- Cl6CsInZn (space group P312): PET-OMAD-S (machine-learned potential) ΔH_f -1.38 eV per atom
- HfMg4O8Sn (space group F-43m): revTPSS ΔH_f -2.67 eV per atom
- AlCa3Ga2O14Si2Ta (space group C2): r2SCAN+rVV10 (remark: doubtful: it includes the strain energy of another functional's geometry) ΔH_f -3.12 eV per atom
- AlSiTa (space group Fdd2): r2SCAN+SOC ΔH_f -0.38 eV per atom
- Rb2ZrCl2I4 (space group C2/m): HSE06 ΔH_f -1.66 eV per atom
- NbNi6Si (space group P-6m2): HSE06 (remark: doubtful: it includes the strain energy of another functional's geometry) ΔH_f -0.23 eV per atom
- Cl6MgSrTl2 (space group R-3): r²SCAN ΔH_f -1.97 eV per atom
- InBrI2 (space group P-1): LDA ΔH_f -0.95 eV per atom
- Al4TeSe3At4 (space group P1): HSE06+D3(BJ) ΔH_f -0.82 eV per atom
- HfS3SeW (space group P3m1): MS2 (remark: doubtful: it includes the strain energy of another functional's geometry) ΔH_f -0.94 eV per atom
- AgInSeSnTe3 (space group P1): rev-vdW-DF2 ΔH_f -0.28 eV per atom
- Ag2Ge2ScY (space group P3m1): HSE06 ΔH_f -0.63 eV per atom
- Heusler AlPd2Zr: HSE06 ΔH_f -0.96 eV per atom
- LaNiP2Ru (space group I-4m2): LDA ΔH_f -1.02 eV per atom
- Ca3Hf3P4Sb2 (space group P-1): MS0 (remark: doubtful: it includes the strain energy of another functional's geometry) ΔH_f -1.06 eV per atom
- ordered Ge1.5Si1.5C (space group R3m): BEEF-vdW ΔH_f 0.46 eV per atom
- AlGe2O7Sc (space group C2): LDA (remark: doubtful: it includes the strain energy of another functional's geometry) ΔH_f -2.69 eV per atom
- HfSe3Te3Zr2 (space group P31m): r2SCAN+D3(BJ) ΔH_f -1.30 eV per atom
- Br2FLa (space group P63/mmc): PBEsol+D3 ΔH_f -2.98 eV per atom
- S2SeTeZn4 (space group I-42m): LDA ΔH_f -0.69 eV per atom
- ZrMo2CN2 (space group Imm2): r2SCAN+rVV10 ΔH_f -0.72 eV per atom
- NbPt3 (space group I4/mmm): PBEsol ΔH_f -0.68 eV per atom
- Rb2TaSCl5 (space group I4mm): N12 (remark: doubtful: it includes the strain energy of another functional's geometry) ΔH_f -1.52 eV per atom
- NV4 (space group Cmmm): MS-PBEl ΔH_f -0.54 eV per atom